Simulation summary

| compound | symmetry | system | functional | result |
|---|---|---|---|---|
| monoclinic lead zirconium oxide (PbZrO4) | P2/c, #13 | temperature: 300, grain: 20 | r²SCAN | lattice thermal conductivity along c at 300 K by the Boltzmann equation in r2SCAN 10.24 W/(m K) |
| orthorhombic rhodium zirconium silicide (Rh2ZrSi) | Pnma, #62 | (101)-oriented surface | r²SCAN | work function 3.60 eV |
| monoclinic Cu2ZnSiTe2S2 | C2, #5 | - | r²SCAN | lattice thermal conductivity along a at 300 K by the Boltzmann equation in r2SCAN 5.95 W/(m K); lattice thermal conductivity along b at 300 K by the Boltzmann equation in r2SCAN 5.88 W/(m K); lattice thermal conductivity along c at 300 K by the Boltzmann equation in r2SCAN 5.99 W/(m K); free path beyond which half of the heat is carried at 300 K by the Boltzmann equation in r2SCAN 120.2 nm; mean lattice thermal conductivity with one isotope of each element at 300 K by the Boltzmann equation in r2SCAN 5.99 W/(m K); share of the heat-carrying phonons' scattering that is by four-phonon collisions at 300 K by the Boltzmann equation in r2SCAN 11.7 % |
| (01-12) rhombohedral TlSbF6 surface | R-3, #148 | - | r2SCAN+rVV10 | surface energy 0.24 J/m² |
| monoclinic Li2SbF5 | Cm, #8 | - | optB86b-vdW | magnetic moment 0.00 μB per atom |
| Sr2NiTaO6 | I4/m | - | r²SCAN | bulk modulus 168 GPa |
| monoclinic Ti6C3O2 | C2/m, #12 | - | r²SCAN | phonon-limited resistivity at 300 K along the best direction in r2SCAN, with any correction for spin-orbit coupling 24.59 μΩ cm |
| tetragonal lithium zinc oxide (Li6ZnO4) | P4_2/nmc, #137 | - | Boltzmann equation in r2SCAN | share of the lattice thermal conductivity that is tunnelling between modes at 300 K by the Boltzmann equation in r2SCAN 12.29 %; ratio of the best direction's lattice thermal conductivity to the worst's at 300 K by the Boltzmann equation in r2SCAN 1.10; lattice thermal conductivity in its worst direction at 300 K by the Boltzmann equation in r2SCAN 5.64 W/(m K); mean width of the phonons, as a share of their frequency, at 300 K by the Boltzmann equation in r2SCAN 2.65 %; mean lattice thermal conductivity in r2SCAN at 300 K 5.83 W/(m K) |